First-principles data

SrRhSn2 (Cmcm) / r2SCAN, from the optical spectrum / ħω_p (Drude): 4.34 eV
YPtGa (Pnma) / r2SCAN, from the optical spectrum / ħω_p (Drude): 4.10 eV
SrPtZn (Pnma) / r2SCAN, from the optical spectrum / ħω_p (Drude): 4.22 eV
NaNi2As2 (I4/mmm) / r2SCAN, from the optical spectrum / ħω_p (Drude): 5.06 eV
RbMo3S3 (P6_3/m) / r2SCAN, from the optical spectrum / ħω_p (Drude): 1.80 eV
TiNbCCl2 (P3m1), wavelength: 633, thickness: 10 / PBEsol, from the optical spectrum / ħω_p (Drude): 3.88 eV
Ba2Mg2Hg (I4/mmm) / r2SCAN, from the optical spectrum / ħω_p (Drude): 4.33 eV
Na2HgBi (Fm-3m) / r2SCAN+rVV10, from the optical spectrum / ħω_p (Drude): 5.09 eV
SrPd2Be2 (I4/mmm), wavelength: 633, thickness: 10 / PBEsol, from the optical spectrum / ħω_p (Drude): 4.73 eV
Li5Pd2Ga (P-4m2), wavelength: 633, thickness: 10 / PBEsol, from the optical spectrum / ħω_p (Drude): 5.24 eV
ScRhGe2 (Pbam), wavelength: 800, thickness: 10 / r2SCAN, from the optical spectrum / ħω_p (Drude): 1.73 eV
TaNbCCl2 (R3m) / r2SCAN+rVV10, from the optical spectrum / ħω_p (Drude): 2.64 eV